DFT results

At the DFT-PBEsol level, a single Sn adatom at an A step (with a square microfacet) of Cu(111) (remark: the same calculation in r2SCAN+rVV10 missed its lab check on barriers) shows an Ea for hopping on the upper terrace of 0.040 eV, a migration barrier along the step bottom, by hopping of 0.233 eV, an interlayer hopping barrier Ea, upper step edge → lower terrace of 0.523 eV, a ΔEES for the hopping mechanism, ETS(descent) − ETS(terrace) of 0.445 eV, a descent saddle-point energy for the exchange mechanism, relative to the upper-edge adsorption site of 0.230 eV and an additional step-edge barrier for exchange descent, taken as descent saddle energy minus terrace saddle energy of 0.151 eV.